Calculated properties

1. HfxZr1−xSe2 (x = 0.889) (space group P-3m1, trigonal), random alloy: HSE06 theoretical band-gap energy (incl. SOC) 0.96 eV, smallest direct gap among the calculated k-points 2.19 eV, theoretical band gap bowing parameter 0.11 eV